Computed values

rhombohedral CsCd4P3 (R-3m, no. 166) was studied in PBE0, where its calculated direct gap E_g,dir equals 1.233 eV. monoclinic SnGe3SeSTe2 (Pm, no. 6) was studied in HSE06@PBE, where its calculated direct gap E_g,dir equals 1.196 eV. hexagonal KBeSb (P6_3/mmc, no. 194) was studied in DFT (PBEsol), where its calculated direct gap E_g,dir equals 1.106 eV. hexagonal STO (SrTiO3) (P6_3/mmc, no. 194) (+3.6% biaxial strain in the (0001) plane) was studied in PBE0, where its calculated direct gap E_g,dir equals 3.865 eV. In the lab, unstrained SrTiO3 (Pm-3m) shows a smallest direct gap of 3.74 eV (photoelectrolysis quantum efficiency). Na2Li2OSe (R-3m) (on the lattice of Na2Li2OTe) was studied in revPBE+D3(BJ), where its calculated direct gap E_g,dir equals 1.265 eV. rhombohedral Ge3Si7 (R3m, no. 160) (+1.6% biaxial strain in the (010) plane) was studied in HSEsol, where its calculated direct gap E_g,dir equals 1.494 eV. WMo2Si6 (C222) (-4.5% uniaxial strain along [010], other dimensions held) was studied in HSE06 hybrid DFT, where its calculated direct gap E_g,dir equals 1.058 eV. Within DFT-LDA, orthorhombic YScAlN3 (Imm2, no. 44) (at 4 GPa) is found to have a calculated direct gap E_g,dir of 0.930 eV.